First-principles data

DFT (r2SCAN) predicts that V2TiO7 (C2/m, No. 12) has a calculated density of 3.64 g/cm³, an E_compound − E_competing phases of 63 meV atom⁻¹ and a cohesion energy of 6.08 eV/atom.

DFT (r2SCAN) gives ilmenite-type magnesium metastannate a calculated density of 5.62 g/cm³, an E_compound − E_competing phases of 9 meV atom⁻¹ and a cohesion energy of 5.01 eV/atom.

DFT (r2SCAN) gives Hf7C5Bi4 (P-3m1, No. 164) a calculated density of 11.89 g/cm³, an E_compound − E_competing phases of -29 meV atom⁻¹, a cohesion energy of 6.56 eV/atom and a DOS at the Fermi level of 0.20 per eV per atom.

r2SCAN+U predicts that NiGa2O4 (Imma) has a calculated density of 6.16 g/cm³ and an E_compound − E_competing phases of 6 meV atom⁻¹.

DFT (r2SCAN) predicts that Ni4CuGa3 (Im-3m) has a calculated density of 9.06 g/cm³, an E_compound − E_competing phases of 35 meV atom⁻¹, a cohesion energy of 4.18 eV/atom and a DOS at the Fermi level of 0.52 per eV per atom.

DFT (r2SCAN) predicts that Al6Ni9Si10 (R3m, No. 160) has a calculated density of 4.93 g/cm³, an E_compound − E_competing phases of 16 meV atom⁻¹, a cohesion energy of 4.91 eV/atom and a DOS at the Fermi level of 0.20 per eV per atom.

DFT (r2SCAN) predicts that Co9NdSi4 (I4/mcm, No. 140) has a calculated density of 7.63 g/cm³, an E_compound − E_competing phases of -6 meV atom⁻¹ and a DOS at the Fermi level of 0.38 per eV per atom.

DFT (r2SCAN) predicts that Al28MgO42 (P3, No. 143) has a calculated density of 3.86 g/cm³, an E_compound − E_competing phases of 38 meV atom⁻¹ and a cohesion energy of 6.35 eV/atom.

r2SCAN+U+rVV10 predicts that Cu2B2O5 (C2/m, No. 12) has a calculated density of 4.30 g/cm³ and an E_compound − E_competing phases of 100 meV atom⁻¹.

DFT (r2SCAN) predicts that Ti4KGeO2Te2 (P4/mmm, No. 123) has a calculated density of 4.98 g/cm³, an E_compound − E_competing phases of 50 meV atom⁻¹, a cohesion energy of 5.04 eV/atom and a DOS at the Fermi level of 0.39 per eV per atom.

In the lab, LuAlO3 (Pnma) shows a density of 8.4 g/cm³ (298 K, Ce-activated). DFT (r2SCAN) predicts that LuAP (Ia-3, No. 206) has a calculated density of 7.36 g/cm³, an E_compound − E_competing phases of 43 meV atom⁻¹ and a cohesion energy of 6.84 eV/atom.

r2SCAN+rVV10 gives KGe3As3 (C2/m, No. 12) a calculated density of 4.34 g/cm³, an E_compound − E_competing phases of 34 meV atom⁻¹ and a cohesion energy of 3.41 eV/atom.

optB88-vdW predicts that Bi7Se11 (R-3m, No. 166) has a calculated density of 7.26 g/cm³, an E_compound − E_competing phases of 39 meV atom⁻¹ and a DOS at the Fermi level of 0.29 per eV per atom.

r2SCAN+rVV10 predicts that Be4TeSe3 (I-42m, No. 121) has a calculated density of 4.54 g/cm³, an E_compound − E_competing phases of 27 meV atom⁻¹ and a cohesion energy of 4.07 eV/atom.

r2SCAN+rVV10 predicts that In2Zr3N2 (P-3m1, No. 164) has a calculated density of 7.64 g/cm³, an E_compound − E_competing phases of 110 meV atom⁻¹, a cohesion energy of 5.92 eV/atom and a DOS at the Fermi level of 0.31 per eV per atom.

DFT (r2SCAN) gives Pb2Zr3N2 (R-3m, No. 166) a calculated density of 8.94 g/cm³, a cohesion energy of 5.73 eV/atom and a DOS at the Fermi level of 0.612 per eV per atom.

r2SCAN+U gives Mo4Mn3MgO16 (P2, No. 3) a calculated density of 5.08 g/cm³ and an E_compound − E_competing phases of 1 meV atom⁻¹.

DFT (r2SCAN) gives Ce4O5 (I4/m, No. 87) a calculated density of 6.85 g/cm³, an E_compound − E_competing phases of 182 meV atom⁻¹, a cohesion energy of 6.56 eV/atom and a DOS at the Fermi level of 0.40 per eV per atom.

DFT (r2SCAN) predicts that HgBaSe2 (Cmc2_1, No. 36) has a calculated density of 6.30 g/cm³, an E_compound − E_competing phases of 13 meV atom⁻¹ and a cohesion energy of 3.24 eV/atom.

r2SCAN+rVV10 predicts that VHgO3 (P-1, No. 2) has a calculated density of 7.09 g/cm³, an E_compound − E_competing phases of -22 meV atom⁻¹ and a cohesion energy of 4.76 eV/atom.

DFT (r2SCAN) gives LaBiO3 (C2/m) a calculated density of 7.03 g/cm³ and a cohesion energy of 5.45 eV/atom.

r2SCAN+rVV10 predicts that GeSbTe3 (R-3m, No. 166) (no spin) has a calculated density of 6.38 g/cm³, a cohesion energy of 2.94 eV/atom and a DOS at the Fermi level of 0.528 per eV per atom.

r2SCANh predicts that Cu3Pd12SnS7 (R3m) has a calculated density of 8.35 g/cm³ and an E_compound − E_competing phases of 98 meV atom⁻¹.

DFT (r2SCAN) predicts that Ta5Sn3O15 (Pc, No. 7) has a calculated density of 7.76 g/cm³, an E_compound − E_competing phases of 98 meV atom⁻¹, a cohesion energy of 6.59 eV/atom and a DOS at the Fermi level of 0.13 per eV per atom.

DFT (r2SCAN) predicts that Ti8Ir4PtAu3Zn2 (Cmmm) has a calculated density of 12.25 g/cm³, an E_compound − E_competing phases of 54 meV atom⁻¹, a cohesion energy of 5.39 eV/atom and a DOS at the Fermi level of 0.79 per eV per atom.

DFT (r2SCAN) predicts that Sn5AlMn6Zr (P-6m2, No. 187) has a calculated density of 7.32 g/cm³, an E_compound − E_competing phases of 21 meV atom⁻¹, a cohesion energy of 3.61 eV/atom and a DOS at the Fermi level of 0.55 per eV per atom.

DFT (r2SCAN) gives SnTlF3 (R3c, No. 161) a calculated density of 6.15 g/cm³, an E_compound − E_competing phases of 27 meV atom⁻¹ and a cohesion energy of 3.81 eV/atom.

In experiments on BAs (zincblende, F-43m), the density is 5.22 g/cm³ (300 K). r2SCAN+rVV10 gives boron arsenide (R3m, No. 160) a calculated density of 5.24 g/cm³, an E_compound − E_competing phases of 12 meV atom⁻¹ and a cohesion energy of 4.79 eV/atom.

DFT (r2SCAN) predicts that Ga3Hf4 (I-43d, No. 220) has a calculated density of 11.25 g/cm³, an E_compound − E_competing phases of 143 meV atom⁻¹, a cohesion energy of 5.26 eV/atom and a DOS at the Fermi level of 0.51 per eV per atom.

r2SCAN+rVV10 predicts that S12CO2 (R-3m, No. 166) has a calculated density of 1.92 g/cm³, an E_compound − E_competing phases of 24 meV atom⁻¹ and a cohesion energy of 3.61 eV/atom.

DFT (r2SCAN) predicts that Pt2RhNi3 (C2/m, No. 12) has a calculated density of 14.15 g/cm³, an E_compound − E_competing phases of 23 meV atom⁻¹, a cohesion energy of 5.20 eV/atom and a DOS at the Fermi level of 0.66 per eV per atom.

When GeTe (R3m) is measured, the density is 6.19 g/cm³ (298 K). r2SCAN+D4 gives GeTe (Pca21) a calculated density of 5.61 g/cm³ and an E_compound − E_competing phases of 58 meV atom⁻¹.